Computed values

Crystal	Symmetry	Method	Gain of a spin spiral over the lowest collinear order, by the generalised Bloch theorem [meV per magnetic atom]	Period of the spin spiral, by the generalised Bloch theorem [Å]
CaMn2P2	P-3m1	LDA+U, by the generalised Bloch theorem	5.3	14.0